B2GP-PLYP-D3(BJ)//ωB97X-D3(BJ) predicts that polar dissociation of Si2F6(g) to SiF3⁺ + SiF3⁻ by electron collision (parent molecule: hexafluorodisilane) (remark: not checked against measurements) has a thermochemical threshold at 0 K of 10.42 eV.

CCSD(T)//ωB97X-D3(BJ) predicts that dissociative electron ionisation of an isolated FeBr(CO)2 molecule into FeBr(CO)⁺, neutral CO and 2 outgoing electrons (remark: not checked against measurements; a ground state's spin is unsure) has a thermochemical threshold at 0 K of 8.83 eV.

CCSD(T)//ωB97X-D3(BJ) predicts that the gas-phase ion-pair formation e⁻ + HNO → NH⁺ + O⁻ + e⁻ (remark: not checked against measurements; a ground state's spin is unsure; spin-contaminated) has a thermochemical threshold at 0 K of 17.12 eV.

r2SCAN-D4//ωB97X-D3(BJ) gives the gas-phase dissociative ionization e⁻ + SiMe2(NH2) → SiMe(NH2) + CH3⁺ + 2 e⁻ (remark: not checked against measurements) a thermochemical threshold at 0 K of 12.32 eV.

PBE0-D3(BJ)//ωB97X-D3(BJ) gives the gas-phase dissociative electron attachment e⁻ + Hnacnac → CH3NHC(CH2)CHC(CH3)NCH3⁻ + H (parent molecule: N,N'-dimethyl-2,4-pentanediimine (enamine)) (remark: not checked against measurements) a thermochemical threshold at 0 K of 2.39 eV.

r2SCAN-D4//ωB97X-D3(BJ) gives the gas-phase ion-pair formation e⁻ + Mo(NtBu)2Br2 → Mo(NtBu)Br2⁻ + NtBu⁺ (rearranged) + e⁻ (remark: not checked against measurements; the double hybrid and the other functionals disagree; a ground state's spin is unsure) a thermochemical threshold at 0 K of 8.83 eV.

B2GP-PLYP-D3(BJ)//ωB97X-D3(BJ) predicts that the gas-phase dissociative electron attachment e⁻ + SnMe2(OH) → SnMe(OH)⁻ + CH3 (remark: not checked against measurements) has a thermochemical threshold at 0 K of 0.60 eV.

B2GP-PLYP-D3(BJ)//ωB97X-D3(BJ) gives the gas-phase dissociative electron attachment e⁻ + HfCpBr3 → HfBr3 + Cp⁻ (remark: not checked against measurements) a thermochemical threshold at 0 K of 2.91 eV.

B2GP-PLYP-D3(BJ)//ωB97X-D3(BJ) gives the gas-phase dissociative ionization e⁻ + GaMe2(NSi2H6) → GaMe(NSi2H6) + CH3⁺ + 2 e⁻ (remark: not checked against measurements) a thermochemical threshold at 0 K of 12.98 eV.

ωB97M-V//ωB97X-D3(BJ) predicts that the gas-phase dissociative ionization e⁻ + Si(vinyl)Cl3 → SiCl3 + C2H3⁺ + 2 e⁻ (remark: not checked against measurements) has a thermochemical threshold at 0 K of 12.81 eV.

r2SCAN-D4//ωB97X-D3(BJ) predicts that electron-impact cracking of Ti(O)H gas to TiH⁺ + O + 2e⁻ (remark: not checked against measurements) has a thermochemical threshold at 0 K of 13.89 eV.

PBE0-D3(BJ)//ωB97X-D3(BJ) gives dissociative attachment of an electron to the isolated 1:1 pyridine adduct of TiF4 to give the TiF4⁻ anion and free pyridine (py: pyridine) (remark: not checked against measurements) a thermochemical threshold at 0 K of -0.75 eV.